Q: What does PET-OMat-S (machine-learned potential) give for Zr2NiPdSn2 in P-4m2?
A: The highest Gamma-point phonon wavenumber of the calculated cell is 218.2 cm⁻¹ and the ZrNiSn–ZrPdSn mixing energy (F-43m endmembers as reference) is 8.694 meV/atom.

Q: What does PBE give for a sheet of W3Se4S2?
A: The highest Gamma-point phonon wavenumber of the calculated cell is 388.1 cm⁻¹.

Q: What does PBEsol give for BaCa2NBi in P4/mmm?
A: The highest Gamma-point phonon wavenumber of the calculated cell is 282.8 cm⁻¹.

Q: What does PBE give for ZnGeO3 in C2/m?
A: The highest Gamma-point phonon wavenumber of the calculated cell is 732.9 cm⁻¹.

Task: estimate the PBEsol result for Bi2Se2S in Pnma.
Answer: highest Gamma-point phonon wavenumber of the calculated cell 246.6 cm⁻¹

Task: estimate the rigid-ion Morse (force field) result for Sn4Si3GeO16 in Immm.
Answer: highest Gamma-point phonon wavenumber of the calculated cell 942.8 cm⁻¹ and SnGeO4–SnSiO4 mixing energy (Cmmm endmembers as reference) 4.948 meV/atom

Q: What does MACE-MPA-0 (machine-learned potential) give for MnInV2O8 in C2/m?
A: The highest Gamma-point phonon wavenumber of the calculated cell is 870.7 cm⁻¹.

Task: estimate the rVV10 result for SnSiC2 in P-6m2.
Answer: highest Gamma-point phonon wavenumber of the calculated cell 973.2 cm⁻¹

Task: estimate the PET-OMat-S (machine-learned potential) result for Y2ScInGa2N6 in Cm.
Answer: highest Gamma-point phonon wavenumber of the calculated cell 616.4 cm⁻¹

Task: estimate the SevenNet-l3i5 (machine-learned potential) result for In2Ga2AsSc3N8 in Pm (remark: doubtful: it relaxed to a cell whose proportions differ from the given one's by over 8%).
Answer: highest Gamma-point phonon wavenumber of the calculated cell 582.3 cm⁻¹ and In2Ga3Sc3N8–In2As3Sc3N8 mixing energy (Pm endmembers as reference) 23.85 meV/atom

Task: estimate the MACE-MPA-0 (machine-learned potential) result for La2YNbO7 in Ama2.
Answer: highest Gamma-point phonon wavenumber of the calculated cell 802.8 cm⁻¹

Q: What does PBEsol give for AgBF4 in Cmcm?
A: The highest Gamma-point phonon wavenumber of the calculated cell is 1049 cm⁻¹.

Task: estimate the PBEsol result for Sn4SSe2Te in Pmmm.
Answer: highest Gamma-point phonon wavenumber of the calculated cell 165.9 cm⁻¹

Q: What does PBE give for CuAu-ordered AlGaAs2 in P-4m2?
A: The highest Gamma-point phonon wavenumber of the calculated cell is 358.0 cm⁻¹ and the AlAs–GaAs mixing energy (F-43m endmembers as reference) is 3.633 meV/atom.

Q: What does PBE give for β-HGaO2 in Pmn21?
A: The highest Gamma-point phonon wavenumber of the calculated cell is 2586 cm⁻¹.

Q: What does r²SCAN give for In2Al2P3As in Cm?
A: The highest Gamma-point phonon wavenumber of the calculated cell is 429.4 cm⁻¹.

Task: estimate the PET-OMat-S (machine-learned potential) result for Ge2BiSb3Te2Se6 in Cm.
Answer: highest Gamma-point phonon wavenumber of the calculated cell 213.6 cm⁻¹

Q: What does PBE give for LiNO2 in Imm2?
A: The highest Gamma-point phonon wavenumber of the calculated cell is 1333 cm⁻¹.

Task: estimate the r2SCAN+D3(BJ)-ATM result for BaSrHfZrO6 in Pmmm.
Answer: highest Gamma-point phonon wavenumber of the calculated cell 813.7 cm⁻¹

Task: estimate the PBE result for Zn2STe in P3m1.
Answer: highest Gamma-point phonon wavenumber of the calculated cell 284.5 cm⁻¹

Task: estimate the PBE result for InGa3Sb4 in P-43m (remark: doubtful: the pseudopotential, basis or grid may have caused an error).
Answer: highest Gamma-point phonon wavenumber of the calculated cell 169.9 cm⁻¹

Q: What does PBEsol give for a two-dimensional crystal of AlGaSeS?
A: The highest Gamma-point phonon wavenumber of the calculated cell is 436.9 cm⁻¹ and the ΔE_mix vs. isostructural 2D Ga2SeS and 2D Al2SeS is -27.51 meV/atom.

Q: What does MACE-MPA-0 (machine-learned potential) give for SrTiO3 in R3m?
A: The highest Gamma-point phonon wavenumber of the calculated cell is 821.8 cm⁻¹.

Q: What does PBE give for rock-salt PbSe in Fm-3m?
A: The highest Gamma-point phonon wavenumber of the calculated cell is 81.61 cm⁻¹.